Formula, Case, Theory, Ground-state Bader charge of Al [e], "Bader charge on Al in the core-hole state, including the charge of the hole [e]"
clean α-Al2O3(0001) slab, "surface Al atom (bonded to 3 O, and to Ru of the adsorbate; 0.5 Å above the adsorbate-free surface's top heavy atom) beside intact adsorbed Ru(EtCp)2, surface concentration Γ = 0.73 nm⁻²", r²SCAN on r²SCAN+rVV10 geometries, 2.42, 2.47